Simulation summary

| Formula | Symmetry | Method | Density [g/cm³] | Mean distance to the nearest neighbour [Å] | Lattice constant a [Å] | Mean distance from the Ni site to its 8 nearest neighbours [Å] |
|---|---|---|---|---|---|---|
| Ni2FeGe | Fm-3m | r²SCAN | 8.761 | 2.474 | 5.712 | 2.474 |